Simulation summary

Calculations on Mo2Re2S3Te5 [P3m1, #156] with r²SCAN+rVV10 (remark: doubtful) yield a V/N of 22.6 Å³/atom.